Simulation summary

Calculations on TeO3 [Pnnm] with rVV10 yield a lowest zone-center optical phonon frequency (negative if imaginary) of 67.45 cm^-1. With PBEsol, we obtain for Zr3Ti2NbN6 [C2/m, #12] a longitudinal sound velocity v_l (polycrystalline) of 8.545 km s⁻¹, a polycrystalline transverse sound velocity of 4.925 km s⁻¹ and a Debye temperature from elastic constants of 735.9 K. Calculations on La2Si2Te [R-3m, #166] with LDA yield a volume of 25.2 Å³/atom. With WC, we obtain for CsGeFBr2 [P21/m, #11] a volume of 28.9 Å³/atom.